Relaxed structures from a DFT study of Mn at the coincidence interface of Mo(110) with N-terminated TiN(111)

They can include metastable forms and reference structures, such as a clean host or a free molecule. Learned potentials proposed many of the starting structures, and made any amorphous part.

A slab (MnMo82N52Ti39, net moment 2.8 μB), relaxed in r2SCAN with the first 40 atoms held:
174
Lattice="7.2762 2.5725 0 -1.819 12.8626 0 0 0 32.88" pbc="T T F"
Ti 1.447 0.794 12.41
Ti 2.827 3.326 12.444
Ti 5.783 3.336 12.438
Ti 1.125 11.125 12.406
Ti 4.052 11.103 12.439
Ti 2.544 13.684 12.387
Ti 5.472 13.695 12.376
Ti -0.108 3.313 12.483
Ti 4.223 5.902 12.506
Ti -0.28 8.522 12.495
Ti 5.615 8.504 12.55
Ti 1.272 5.947 12.568
Ti 2.655 8.497 12.605
N 1.364 2.379 13.618
N 4.292 2.438 13.577
N 1.12 12.862 13.637
N 5.439 15.36 13.578
N 2.763 4.922 13.72
N 5.657 4.893 13.733
N -0.326 10.363 13.742
N 4.077 12.933 13.737
N -0.099 4.889 13.768
N 4.308 7.502 13.803
N 2.532 10.395 13.789
N 5.403 10.395 13.829
N 1.118 7.726 13.937
Mo 1.327 3.854 15.044
Mo 4.039 3.883 15.068
Mo 5.771 6.43 15.09
Mo 2.882 6.502 15.072
Mo 1.113 11.383 15.127
Mo 5.624 13.909 15.115
Mo 2.06 1.147 15.241
Mo 6.667 3.719 15.226
Mo -0.511 8.806 15.199
Mo 3.935 11.397 15.161
Mo 2.918 13.994 15.183
Mo 0.17 6.25 15.302
Mo 4.79 8.903 15.285
Mo 2.164 9.014 15.379
N 1.363 2.516 6.519
N 4.303 2.508 6.507
N 5.698 5.094 6.538
N -0.303 10.194 6.533
N 1.09 12.778 6.503
N 4.032 12.771 6.515
N 5.425 15.36 6.5
N -0.176 5.085 6.577
N 2.76 5.092 6.558
N 1.231 7.635 6.587
N 4.165 7.645 6.587
N 2.635 10.193 6.555
N 5.572 10.198 6.574
Ti -0.105 1.63 7.283
Ti 2.834 1.625 7.273
Ti 1.299 4.21 7.331
Ti 4.235 4.208 7.304
Ti 1.163 9.346 7.35
Ti -0.384 11.911 7.28
Ti 2.557 11.912 7.297
Ti 5.498 11.915 7.321
Ti 3.953 14.485 7.273
Ti -0.235 6.782 7.384
Ti 2.702 6.784 7.379
Ti 5.639 6.787 7.36
Ti 4.104 9.35 7.372
N 1.432 0.797 8.807
N 2.82 3.378 8.849
N 5.766 3.375 8.822
N 1.159 11.055 8.845
N 2.554 13.647 8.806
N 5.497 13.635 8.82
N -0.118 3.372 8.877
N 1.287 5.933 8.917
N 4.218 5.938 8.901
N -0.246 8.485 8.899
N 2.691 8.492 8.92
N 5.625 8.498 8.921
N 4.093 11.053 8.873
Ti 1.372 2.463 9.946
Ti 5.439 15.339 9.95
Ti 4.321 2.474 9.951
Ti 5.705 5.048 9.968
Ti 2.76 5.055 10.002
Ti -0.303 10.201 9.984
Ti 2.642 10.196 10.017
Ti 5.59 10.205 10.05
Ti 1.105 12.768 9.954
Ti 4.034 12.773 9.964
Ti -0.167 5.066 10.06
Ti 1.248 7.635 10.095
Ti 4.176 7.643 10.088
N -0.066 1.634 11.196
N 2.874 1.64 11.173
N 4.273 4.204 11.227
N -0.345 11.934 11.176
N 2.589 11.936 11.207
N 5.526 11.935 11.243
N 3.993 14.505 11.169
N 1.329 4.203 11.272
N -0.212 6.778 11.333
N 2.728 6.773 11.337
N 5.67 6.769 11.3
N 1.194 9.359 11.294
N 4.12 9.353 11.329
Mo 2.982 2.506 17.339
Mo 5.728 2.489 17.342
Mo 0.259 2.512 17.372
Mo 2.099 5.074 17.388
Mo 4.809 5.092 17.38
Mo -0.623 12.755 17.376
Mo 2.096 12.761 17.407
Mo 4.815 12.761 17.418
Mo -0.646 5.05 17.468
Mo 1.175 7.624 17.495
Mo 3.909 7.621 17.483
Mo 0.255 10.207 17.454
Mo 3 10.228 17.52
Mo 5.718 10.217 17.494
Mo 2.083 1.206 19.623
Mo 1.198 3.771 19.633
Mo 3.921 3.775 19.621
Mo 6.639 3.775 19.615
Mo -1.581 11.496 19.645
Mo 2.979 14.067 19.645
Mo 0.274 6.338 19.682
Mo 3.006 6.341 19.662
Mo 5.743 6.334 19.657
Mo -0.66 8.918 19.683
Mo 2.078 8.921 19.697
Mo 4.816 8.912 19.698
Mo 1.147 11.499 19.664
Mo 3.878 11.505 19.688
Mo 2.999 2.493 21.847
Mo 0.277 2.473 21.869
Mo 5.716 2.479 21.872
Mo 2.093 5.046 21.879
Mo -0.636 5.051 21.889
Mo 4.815 5.059 21.854
Mo 1.179 7.625 21.9
Mo 3.909 7.626 21.895
Mo 0.262 10.216 21.887
Mo 2.995 10.207 21.892
Mo 5.721 10.214 21.904
Mo -0.66 12.779 21.852
Mo 2.066 12.816 21.904
Mo 4.808 12.794 21.893
Mn 2.054 1.196 24.014
Mo 6.612 3.778 24.029
Mo 3.926 3.749 24.088
Mo 1.201 3.76 24.107
Mo 0.268 6.338 24.139
Mo 3.002 6.336 24.143
Mo 5.745 6.333 24.139
Mo -0.661 8.916 24.124
Mo 4.812 8.908 24.143
Mo 1.169 11.48 24.056
Mo 3.872 11.514 24.139
Mo -1.542 11.561 24.136
Mo 2.068 8.909 24.157
Mo 2.972 14.073 24.189
Mo 0.408 2.36 26.139
Mo 3.177 2.478 26.127
Mo -0.629 5.019 26.247
Mo 2.123 5.038 26.22
Mo 4.863 5.03 26.195
Mo 0.164 10.22 26.244
Mo 2.938 10.202 26.215
Mo 5.695 10.182 26.239
Mo 4.733 12.676 26.204
Mo 1.166 7.625 26.26
Mo 3.911 7.614 26.254
Mo 0.637 12.76 26.265
Mo 5.327 15.34 26.394

A slab (MnMo82N52Ti39, net moment 3.8 μB), relaxed in r2SCAN with the first 40 atoms held:
174
Lattice="7.2762 2.5725 0 -1.819 12.8626 0 0 0 32.88" pbc="T T F"
Ti 1.447 0.794 12.41
Ti 2.827 3.326 12.444
Ti 5.783 3.336 12.438
Ti 1.125 11.125 12.406
Ti 4.052 11.103 12.439
Ti 2.544 13.684 12.387
Ti 5.472 13.695 12.376
Ti -0.108 3.313 12.483
Ti 4.223 5.902 12.506
Ti -0.28 8.522 12.495
Ti 5.615 8.504 12.55
Ti 1.272 5.947 12.568
Ti 2.655 8.497 12.605
N 1.364 2.379 13.618
N 4.292 2.438 13.577
N 1.12 12.862 13.637
N 5.439 15.36 13.578
N 2.763 4.922 13.72
N 5.657 4.893 13.733
N -0.326 10.363 13.742
N 4.077 12.933 13.737
N -0.099 4.889 13.768
N 4.308 7.502 13.803
N 2.532 10.395 13.789
N 5.403 10.395 13.829
N 1.118 7.726 13.937
Mo 1.327 3.854 15.044
Mo 4.039 3.883 15.068
Mo 5.771 6.43 15.09
Mo 2.882 6.502 15.072
Mo 1.113 11.383 15.127
Mo 5.624 13.909 15.115
Mo 2.06 1.147 15.241
Mo 6.667 3.719 15.226
Mo -0.511 8.806 15.199
Mo 3.935 11.397 15.161
Mo 2.918 13.994 15.183
Mo 0.17 6.25 15.302
Mo 4.79 8.903 15.285
Mo 2.164 9.014 15.379
N 1.363 2.517 6.519
N 4.303 2.508 6.507
N 5.699 5.094 6.538
N -0.302 10.194 6.533
N 1.09 12.778 6.503
N 4.032 12.771 6.515
N 5.425 15.36 6.5
N -0.176 5.085 6.577
N 2.761 5.092 6.558
N 1.231 7.635 6.587
N 4.165 7.645 6.587
N 2.636 10.193 6.555
N 5.572 10.198 6.574
Ti -0.104 1.63 7.283
Ti 2.834 1.625 7.273
Ti 1.299 4.21 7.33
Ti 4.235 4.208 7.304
Ti -0.384 11.912 7.28
Ti 2.557 11.912 7.297
Ti 5.499 11.915 7.321
Ti 3.953 14.485 7.274
Ti -0.235 6.782 7.384
Ti 2.702 6.784 7.378
Ti 5.639 6.787 7.36
Ti 1.163 9.346 7.35
Ti 4.104 9.35 7.372
N 1.432 0.797 8.807
N 2.82 3.378 8.849
N 5.766 3.375 8.823
N 1.159 11.055 8.845
N 2.554 13.647 8.806
N 5.497 13.635 8.82
N -0.118 3.372 8.877
N 1.287 5.933 8.917
N 4.218 5.938 8.901
N -0.246 8.485 8.899
N 2.691 8.492 8.92
N 5.625 8.498 8.921
N 4.093 11.053 8.873
Ti 1.372 2.464 9.945
Ti 5.439 15.339 9.95
Ti 4.321 2.474 9.951
Ti 5.705 5.048 9.968
Ti 2.76 5.056 10.002
Ti -0.304 10.202 9.985
Ti 2.642 10.196 10.017
Ti 5.59 10.205 10.049
Ti 1.105 12.768 9.954
Ti 4.034 12.773 9.964
Ti -0.167 5.067 10.06
Ti 1.248 7.635 10.095
Ti 4.177 7.643 10.088
N -0.066 1.634 11.197
N 2.874 1.64 11.173
N 4.273 4.204 11.227
N -0.345 11.934 11.176
N 2.589 11.936 11.207
N 5.526 11.935 11.243
N 3.993 14.505 11.169
N 1.329 4.203 11.272
N -0.212 6.778 11.333
N 2.729 6.773 11.337
N 5.67 6.769 11.3
N 1.194 9.359 11.294
N 4.12 9.353 11.33
Mo 2.983 2.505 17.34
Mo 5.729 2.488 17.337
Mo 0.261 2.511 17.375
Mo 2.102 5.071 17.386
Mo 4.808 5.093 17.384
Mo -0.623 12.754 17.375
Mo 2.095 12.762 17.407
Mo 4.817 12.761 17.418
Mo -0.645 5.049 17.469
Mo 1.176 7.623 17.493
Mo 3.909 7.618 17.484
Mo 0.255 10.206 17.453
Mo 2.999 10.229 17.519
Mo 5.718 10.216 17.491
Mo 2.087 1.204 19.624
Mo 1.202 3.77 19.636
Mo 3.925 3.772 19.623
Mo 6.644 3.776 19.618
Mo -1.577 11.503 19.648
Mo 2.981 14.064 19.648
Mo 0.275 6.333 19.676
Mo 3.005 6.343 19.664
Mo 5.74 6.335 19.652
Mo -0.657 8.916 19.682
Mo 2.08 8.921 19.699
Mo 4.817 8.912 19.695
Mo 1.147 11.498 19.665
Mo 3.883 11.5 19.684
Mo 0.265 2.48 21.851
Mo 2.985 2.485 21.872
Mo 5.707 2.476 21.883
Mo 2.095 5.046 21.881
Mo -0.635 5.062 21.891
Mo 4.814 5.055 21.857
Mo 1.185 7.629 21.898
Mo 3.915 7.627 21.894
Mo 0.266 10.221 21.89
Mo 2.997 10.209 21.885
Mo 5.73 10.21 21.896
Mo -0.647 12.781 21.873
Mo 2.081 12.803 21.889
Mo 4.814 12.788 21.888
Mo 6.634 3.797 24.038
Mo 2.101 1.192 24.104
Mo 1.192 3.777 24.093
Mo 3.933 3.76 24.125
Mo 0.276 6.345 24.134
Mo 3.007 6.343 24.131
Mo 5.755 6.341 24.128
Mo -0.658 8.91 24.111
Mo 2.061 8.907 24.13
Mo -1.578 11.526 24.119
Mo 1.18 11.461 24.107
Mo 3.884 11.509 24.097
Mo 2.981 14.071 24.141
Mo 4.787 8.925 24.161
Mo 0.325 2.448 26.228
Mo 3.027 2.601 26.2
Mo 2.104 5.046 26.233
Mo 4.865 5.048 26.209
Mo 3.955 7.572 26.243
Mo 1.206 7.677 26.245
Mo 5.739 10.192 26.224
Mo 0.045 10.251 26.242
Mo 4.766 12.647 26.192
Mo -0.605 5.045 26.252
Mo 7.11 2.521 26.392
Mn 2.866 10.266 26.399
Mo 0.495 12.767 26.4

A slab (MnMo83N52Ti39, net moment 4.8 μB), relaxed in r2SCAN with the first 40 atoms held:
175
Lattice="7.2762 2.5725 0 -1.819 12.8626 0 0 0 32.88" pbc="T T F"
Ti 1.447 0.794 12.41
Ti 2.827 3.326 12.444
Ti 5.783 3.336 12.438
Ti 1.125 11.125 12.406
Ti 4.052 11.103 12.439
Ti 2.544 13.684 12.387
Ti 5.472 13.695 12.376
Ti -0.108 3.313 12.483
Ti 4.223 5.902 12.506
Ti -0.28 8.522 12.495
Ti 5.615 8.504 12.55
Ti 1.272 5.947 12.568
Ti 2.655 8.497 12.605
N 1.364 2.379 13.618
N 4.292 2.438 13.577
N 1.12 12.862 13.637
N 5.439 15.36 13.578
N 2.763 4.922 13.72
N 5.657 4.893 13.733
N -0.326 10.363 13.742
N 4.077 12.933 13.737
N -0.099 4.889 13.768
N 4.308 7.502 13.803
N 2.532 10.395 13.789
N 5.403 10.395 13.829
N 1.118 7.726 13.937
Mo 1.327 3.854 15.044
Mo 4.039 3.883 15.068
Mo 5.771 6.43 15.09
Mo 2.882 6.502 15.072
Mo 1.113 11.383 15.127
Mo 5.624 13.909 15.115
Mo 2.06 1.147 15.241
Mo 6.667 3.719 15.226
Mo -0.511 8.806 15.199
Mo 3.935 11.397 15.161
Mo 2.918 13.994 15.183
Mo 0.17 6.25 15.302
Mo 4.79 8.903 15.285
Mo 2.164 9.014 15.379
Mn 1.422 0.795 5.298
N 1.384 2.436 6.464
N 4.315 2.502 6.533
N 2.762 5.076 6.545
N 2.631 10.214 6.547
N -1.79 12.821 6.462
N 1.035 12.831 6.451
N 4.029 12.789 6.503
N -0.163 5.073 6.566
N 5.722 5.085 6.561
N 1.234 7.637 6.582
N 4.167 7.645 6.583
N -0.302 10.215 6.559
N 5.575 10.201 6.57
Ti 1.302 4.204 7.319
Ti 4.233 4.224 7.34
Ti 2.557 11.919 7.287
Ti 5.493 11.899 7.345
Ti 3.977 14.487 7.296
Ti -0.151 1.671 7.432
Ti 2.905 1.664 7.443
Ti -0.229 6.779 7.394
Ti 2.702 6.782 7.388
Ti 5.637 6.804 7.382
Ti 1.174 9.335 7.374
Ti 4.103 9.35 7.381
Ti -0.367 11.847 7.429
N 1.441 0.8 8.837
N -0.105 3.356 8.848
N 2.824 3.368 8.821
N 5.78 3.369 8.812
N 1.151 11.076 8.819
N 4.085 11.066 8.845
N 5.49 13.649 8.803
N 2.557 13.652 8.778
N 1.287 5.922 8.887
N 4.217 5.931 8.882
N -0.25 8.486 8.88
N 2.684 8.497 8.894
N 5.623 8.492 8.895
Ti 1.378 2.475 9.996
Ti 4.342 2.503 9.993
Ti 2.758 5.056 10.014
Ti 5.698 5.069 10.01
Ti -0.303 10.189 10.016
Ti 2.635 10.201 10.023
Ti 1.111 12.783 9.987
Ti 4.034 12.783 9.972
Ti 5.448 15.357 9.99
Ti -0.17 5.06 10.062
Ti 1.241 7.628 10.097
Ti 4.169 7.644 10.096
Ti 5.586 10.2 10.058
N -0.067 1.638 11.21
N 2.88 1.644 11.186
N 4.268 4.209 11.235
N -0.341 11.934 11.186
N 2.593 11.934 11.21
N 5.524 11.932 11.243
N 3.996 14.502 11.18
N 1.327 4.208 11.274
N -0.215 6.778 11.329
N 2.726 6.774 11.333
N 5.668 6.775 11.3
N 1.195 9.356 11.293
N 4.115 9.354 11.325
Mo 2.981 2.507 17.337
Mo 5.729 2.489 17.34
Mo 0.258 2.512 17.374
Mo 2.099 5.075 17.388
Mo 4.807 5.092 17.383
Mo -0.623 12.756 17.373
Mo 2.095 12.764 17.407
Mo 4.816 12.763 17.417
Mo -0.645 5.049 17.469
Mo 1.177 7.624 17.494
Mo 3.909 7.62 17.485
Mo 0.255 10.208 17.453
Mo 3.001 10.23 17.519
Mo 5.72 10.217 17.492
Mo 2.084 1.209 19.626
Mo 1.202 3.773 19.637
Mo 3.924 3.777 19.625
Mo 6.643 3.779 19.618
Mo 2.978 14.072 19.646
Mo 0.276 6.339 19.682
Mo 3.01 6.343 19.664
Mo 5.741 6.338 19.655
Mo -0.658 8.918 19.677
Mo 2.08 8.923 19.695
Mo 4.818 8.913 19.697
Mo -1.578 11.504 19.652
Mo 1.147 11.501 19.662
Mo 3.884 11.504 19.678
Mo 0.262 2.487 21.861
Mo 2.985 2.492 21.877
Mo 5.711 2.486 21.882
Mo 2.094 5.049 21.887
Mo -0.635 5.058 21.89
Mo 4.815 5.059 21.865
Mo 1.183 7.632 21.895
Mo 3.911 7.631 21.897
Mo 0.268 10.222 21.883
Mo 2.997 10.212 21.888
Mo 5.725 10.22 21.902
Mo -0.651 12.791 21.865
Mo 2.087 12.808 21.881
Mo 4.817 12.794 21.886
Mo 2.107 1.192 24.102
Mo 1.194 3.781 24.11
Mo 3.94 3.767 24.127
Mo 6.643 3.794 24.051
Mo 0.271 6.349 24.139
Mo 3.005 6.35 24.139
Mo 5.747 6.35 24.149
Mo -0.659 8.92 24.116
Mo 4.81 8.92 24.144
Mo -1.575 11.529 24.121
Mo 1.161 11.489 24.061
Mo 3.868 11.515 24.133
Mo 2.995 14.073 24.146
Mo 2.068 8.924 24.155
Mo 0.359 2.438 26.229
Mo 3.068 2.576 26.187
Mo 2.115 5.068 26.234
Mo 4.879 5.056 26.211
Mo 2.93 10.221 26.214
Mo 5.697 10.205 26.235
Mo 0.17 10.258 26.236
Mo 4.743 12.687 26.2
Mo -0.63 5.053 26.259
Mo 1.173 7.646 26.258
Mo 3.911 7.636 26.258
Mo 0.597 12.758 26.401
Mo 5.362 15.381 26.406

A slab (MnMo82N52Ti39, net moment 2.9 μB), relaxed in r2SCAN with the first 40 atoms held:
174
Lattice="7.2762 2.5725 0 -1.819 12.8626 0 0 0 32.88" pbc="T T F"
Ti 1.447 0.794 12.41
Ti 2.827 3.326 12.444
Ti 5.783 3.336 12.438
Ti 1.125 11.125 12.406
Ti 4.052 11.103 12.439
Ti 2.544 13.684 12.387
Ti 5.472 13.695 12.376
Ti -0.108 3.313 12.483
Ti 4.223 5.902 12.506
Ti -0.28 8.522 12.495
Ti 5.615 8.504 12.55
Ti 1.272 5.947 12.568
Ti 2.655 8.497 12.605
N 1.364 2.379 13.618
N 4.292 2.438 13.577
N 1.12 12.862 13.637
N 5.439 15.36 13.578
N 2.763 4.922 13.72
N 5.657 4.893 13.733
N -0.326 10.363 13.742
N 4.077 12.933 13.737
N -0.099 4.889 13.768
N 4.308 7.502 13.803
N 2.532 10.395 13.789
N 5.403 10.395 13.829
N 1.118 7.726 13.937
Mo 1.327 3.854 15.044
Mo 4.039 3.883 15.068
Mo 5.771 6.43 15.09
Mo 2.882 6.502 15.072
Mo 1.113 11.383 15.127
Mo 5.624 13.909 15.115
Mo 2.06 1.147 15.241
Mo 6.667 3.719 15.226
Mo -0.511 8.806 15.199
Mo 3.935 11.397 15.161
Mo 2.918 13.994 15.183
Mo 0.17 6.25 15.302
Mo 4.79 8.903 15.285
Mo 2.164 9.014 15.379
N 1.363 2.516 6.519
N 4.303 2.508 6.507
N 5.699 5.094 6.538
N -0.302 10.194 6.533
N 1.091 12.778 6.503
N 4.033 12.771 6.515
N 5.425 15.36 6.5
N -0.176 5.085 6.577
N 2.761 5.092 6.558
N 1.231 7.635 6.587
N 4.165 7.645 6.587
N 2.636 10.193 6.555
N 5.572 10.198 6.574
Ti -0.104 1.63 7.282
Ti 2.835 1.625 7.273
Ti 1.3 4.21 7.331
Ti 4.235 4.208 7.304
Ti -0.384 11.911 7.28
Ti 2.557 11.912 7.297
Ti 5.499 11.915 7.321
Ti 3.953 14.485 7.274
Ti -0.234 6.781 7.385
Ti 2.703 6.784 7.379
Ti 5.639 6.786 7.36
Ti 1.163 9.346 7.35
Ti 4.104 9.349 7.372
N 1.432 0.797 8.807
N 2.82 3.378 8.849
N 5.766 3.375 8.823
N 1.159 11.055 8.845
N 2.554 13.647 8.806
N 5.497 13.635 8.82
N -0.118 3.372 8.877
N 1.287 5.933 8.917
N 4.218 5.938 8.901
N -0.246 8.485 8.899
N 2.691 8.492 8.92
N 5.625 8.498 8.921
N 4.093 11.053 8.873
Ti 1.372 2.464 9.945
Ti 5.439 15.339 9.949
Ti 4.321 2.474 9.951
Ti 5.705 5.048 9.968
Ti 2.76 5.056 10.002
Ti -0.304 10.201 9.984
Ti 2.641 10.195 10.017
Ti 5.59 10.204 10.049
Ti 1.105 12.769 9.954
Ti 4.034 12.773 9.964
Ti -0.168 5.067 10.06
Ti 1.248 7.635 10.095
Ti 4.176 7.643 10.089
N -0.066 1.634 11.196
N 2.874 1.64 11.173
N 4.273 4.204 11.227
N -0.345 11.934 11.176
N 2.589 11.936 11.207
N 5.525 11.935 11.242
N 3.993 14.505 11.169
N 1.329 4.203 11.272
N -0.212 6.778 11.333
N 2.728 6.773 11.337
N 5.67 6.769 11.3
N 1.194 9.359 11.295
N 4.12 9.353 11.329
Mo 2.98 2.505 17.341
Mo 5.728 2.486 17.338
Mo 0.257 2.509 17.376
Mo 2.098 5.071 17.387
Mo 4.807 5.087 17.384
Mo -0.625 12.754 17.375
Mo 2.092 12.76 17.404
Mo 4.813 12.757 17.418
Mo -0.647 5.043 17.47
Mo 1.177 7.618 17.493
Mo 3.909 7.613 17.483
Mo 0.251 10.205 17.451
Mo 2.998 10.223 17.518
Mo 5.719 10.211 17.491
Mo 2.08 1.202 19.624
Mo 1.198 3.766 19.641
Mo 3.919 3.766 19.62
Mo 6.637 3.775 19.622
Mo -1.582 11.496 19.65
Mo 2.975 14.065 19.644
Mo 0.272 6.329 19.687
Mo 3.006 6.334 19.671
Mo 5.737 6.332 19.661
Mo -0.66 8.906 19.678
Mo 2.076 8.917 19.689
Mo 4.813 8.903 19.696
Mo 1.143 11.492 19.659
Mo 3.881 11.497 19.675
Mo 0.258 2.477 21.862
Mo 2.983 2.487 21.878
Mo 5.709 2.475 21.881
Mo -0.645 5.046 21.885
Mo 2.09 5.034 21.89
Mo 4.815 5.048 21.877
Mo 1.171 7.616 21.9
Mo 3.9 7.621 21.896
Mo 0.259 10.21 21.878
Mo 2.988 10.192 21.886
Mo 5.713 10.208 21.899
Mo -0.654 12.782 21.859
Mo 2.084 12.797 21.873
Mo 4.812 12.782 21.879
Mo 1.154 11.477 24.048
Mo 2.11 1.189 24.08
Mo 3.941 3.746 24.125
Mo 1.16 3.786 24.131
Mo 6.643 3.775 24.062
Mo 0.266 6.346 24.118
Mo 2.995 6.328 24.141
Mo 5.723 6.329 24.137
Mo -0.677 8.907 24.111
Mo 2.048 8.912 24.148
Mo -1.574 11.522 24.126
Mo 3.856 11.501 24.12
Mo 3.006 14.055 24.136
Mo 4.813 8.888 24.161
Mo 0.38 2.338 26.226
Mo 3.034 2.522 26.171
Mo 2.188 5.014 26.225
Mo 4.882 5.092 26.211
Mo 1.129 7.596 26.242
Mo 3.826 7.653 26.25
Mo 0.157 10.225 26.244
Mo 2.905 10.194 26.212
Mo 5.646 10.246 26.241
Mo 4.734 12.632 26.216
Mn -0.628 5.015 26.397
Mo 0.579 12.702 26.389
Mo 5.355 15.319 26.427
